Computed values

NO on a Ge(100)-(2×1) slab whose dimer atoms each carry one Cl, coverage 0.78 per nm², reacted: its N on 2 Ge, inserted into a surface bond, and in the surface 1 Ge-Ge bond opened
functional: ωB97M-V//r2SCAN+rVV10
remark: not checked against measurements; other products may be lower
reactive adsorption energy from the gas (negative if exothermic): -0.36 eV

SiH2(NHtBu)2 adsorbed on bare β-Si3N4(0001), coverage 0.67 per nm², reacted: split into SiC8H19N2 (on N and Si), H (on Si) and 2 × H (on N), 1 Si-H and 2 N-H bonds opened
functional: ωB97M-V//r2SCAN+rVV10
remark: not checked against measurements; the surface is metastable, as it has a lower form; other products may be lower
reactive adsorption energy from the gas (negative if exothermic): -7.25 eV

GaEt3 adsorbed on bare rutile TiO2(110), coverage 0.87 per nm², reacted: split into GaC4H10 (on O) and C2H5 (on O), 1 Ga-C bond opened
functional: rev-vdW-DF2//r2SCAN+rVV10
remark: not checked against measurements; electrons probably enter the slab's conduction band, so it's sensitive to the cell and method; depends on the slab's thickness; other products may be lower
reactive adsorption energy from the gas (negative if exothermic): -1.82 eV

SiMe3Cl adsorbed on fluorinated wurtzite ZnO(0001), with 5.6 bridging F per nm², coverage 0.92 per nm², reacted: split into SiC3H9F (with F from the surface, unbound) and Cl (on Zn), 1 Si-Cl bond opened
functional: ωB97M-V//r2SCAN+rVV10
remark: not checked against measurements; the slab has an unscreened polarization field; other products may be lower
reactive adsorption energy from the gas (negative if exothermic): -1.99 eV

F2 adsorbed on Si(111), with one CH3 on each top Si atom, coverage 0.87 per nm², reacted: split into CH3F (with CH3 from the surface, unbound) and F (on Si), 1 F-F bond opened
functional: ωB97M-V//r2SCAN+rVV10
remark: not checked against measurements
reactive adsorption energy from the gas (negative if exothermic): -6.06 eV

GaEt3 adsorbed on bare GaAs(110), coverage 0.74 per nm², reacted: split into GaC4H10 (on As) and C2H5 (on Ga), 1 Ga-C bond opened
functional: rev-vdW-DF2//r2SCAN+rVV10
remark: the same calculation in r2SCAN+rVV10 missed its lab check; other products may be lower
reactive adsorption energy from the gas (negative if exothermic): -1.45 eV

CF2 on NH2/H-terminated GaN(10-10), one NH2 per top Ga and one H per top N, coverage 1.01 per nm², reacted: CH2NF2 (with NH2 from the surface, on Ga)
functional: r2SCAN+rVV10
remark: not checked against measurements; other products may be lower
reactive adsorption energy from the gas (negative if exothermic): -2.35 eV